First-principles data

Within PBEsol on r²SCAN geometries, substitutional tungsten on an copper site in a-Cu50Zr50 (mean over sites) (remark: not checked against measurements; a learned potential made the glass; only 1 site gave a value; sites were chosen for an easy hop of the host's atom) is found to have an activation barrier for a jump into an adjacent vacant Cu site of 0.37 eV.